DFT results

- Y3Zn9Al2 in C2/m, neutral Zn vacancy (8-fold site), 28-atom cell, from the pure elements: r2SCAN E_f 1.8 eV